w-GaN:Lu with Lu at 8.33% of cation sites, (0001) film, 0% biaxial strain, one Ga44Lu4N48 SQS
functional: DFT-LDA
remark: not checked against measurements
square of the thickness-mode electromechanical coupling factor kt: 3.1 %

w-AlN:Lu with Lu at 8.33% of cation sites, (0001) film, 0% biaxial strain, one Al44Lu4N48 SQS
functional: DFT-LDA
remark: the same calculation in r2SCAN+rVV10 missed its lab check
square of the thickness-mode electromechanical coupling factor kt: 10.6 %

wurtzite GaN with Lu on 16.7% of the cation sites, (0001) film at +3% biaxial strain, one quasi-random Ga40Lu8N48 cell
functional: DFT-LDA
remark: not checked against measurements
square of the thickness-mode electromechanical coupling factor kt: 12.1 %

Y-substituted wurtzite ZnO (cation-site fraction 8.33%) with compensating cation vacancies (cation-site fraction 4.17%), cell and ions relaxed to zero stress, single Zn42Y4O48 SQS cell
functional: DFT-LDA
remark: not checked against measurements; functionals disagree widely
square of the thickness-mode electromechanical coupling factor kt: 5.8 %

(Ca, Si)-codoped w-AlN with Ca on 16.7% and Si on 16.7% of cation sites, (0001) film, -2% biaxial strain, one Al32Ca8Si8N48 SQS
functional: GGA-PBEsol
remark: the same calculation in r2SCAN+rVV10 missed its lab check; functionals disagree widely
square of the thickness-mode electromechanical coupling factor kt: 2.0 %

wurtzite AlN with Y on 16.7% of the cation sites, (0001) film at +1% biaxial strain, one quasi-random Al40Y8N48 cell
functional: GGA-PBEsol
remark: the same calculation in r2SCAN+rVV10 missed its lab check
square of the thickness-mode electromechanical coupling factor kt: 14.0 %

(Be, Ti)-codoped w-AlN with Be on 25% and Ti on 25% of cation sites, cell and ions relaxed to zero stress, single Al24Be12Ti12N48 SQS cell
functional: DFT-LDA
remark: the same calculation in r2SCAN+rVV10 missed its lab check; linear only in small strains
square of the thickness-mode electromechanical coupling factor kt: 25.2 %

w-Al0.67Sc0.33N:Y with Y at 4.17% of cation sites, cell and ions relaxed to zero stress, single Al30Sc16Y2N48 SQS cell
functional: r²SCAN
remark: the same calculation in r2SCAN+rVV10 missed its lab check
square of the thickness-mode electromechanical coupling factor kt: 20.8 %

wurtzite GaN with Zn on 16.7% of the cation sites and Sn on 16.7% of the cation sites, stress-free, one quasi-random Ga32Zn8Sn8N48 cell
functional: GGA-PBEsol
remark: not checked against measurements; the gap is narrow, which makes responses unsure
square of the thickness-mode electromechanical coupling factor kt: 2.0 %

wurtzite AlN with Be on 8.33% of the cation sites and Sn on 8.33% of the cation sites, stress-free, one quasi-random Al40Be4Sn4N48 cell
functional: GGA-PBEsol
remark: the same calculation in r2SCAN+rVV10 missed its lab check
square of the thickness-mode electromechanical coupling factor kt: 8.0 %

wurtzite AlN with Dy on 25% of the cation sites, stress-free, one quasi-random Al36Dy12N48 cell
functional: HSE
remark: the same calculation in r2SCAN+rVV10 missed its lab check
square of the thickness-mode electromechanical coupling factor kt: 10.4 %

w-AlN:Ga with Ga at 83.3% of cation sites, cell and ions relaxed to zero stress, single Ga40Al8N48 SQS cell
functional: DFT-LDA
remark: the same calculation in r2SCAN+rVV10 missed its lab check
square of the thickness-mode electromechanical coupling factor kt: 2.1 %

w-AlN:La with La at 25% of cation sites, cell and ions relaxed to zero stress, single Al36La12N48 SQS cell
functional: r²SCAN
remark: the same calculation in r2SCAN+rVV10 missed its lab check
square of the thickness-mode electromechanical coupling factor kt: 3.0 %

(Ga, La)-codoped w-AlN with Ga on 4.17% and La on 4.17% of cation sites, cell and ions relaxed to zero stress, single Al44Ga2La2N48 SQS cell
functional: r²SCAN+rVV10
remark: this method missed its lab check
square of the thickness-mode electromechanical coupling factor kt: 6.3 %

(Mg, Si)-codoped w-GaN with Mg on 8.33% and Si on 8.33% of cation sites, (0001) film, -2% biaxial strain, one Ga40Mg4Si4N48 SQS
functional: r²SCAN
remark: not checked against measurements
square of the thickness-mode electromechanical coupling factor kt: 0.6 %

wurtzite Al0.75Sc0.25N with Lu on 8.33% of the cation sites, stress-free, one quasi-random Al32Sc12Lu4N48 cell
functional: HSE
remark: the same calculation in r2SCAN+rVV10 missed its lab check
square of the thickness-mode electromechanical coupling factor kt: 18.9 %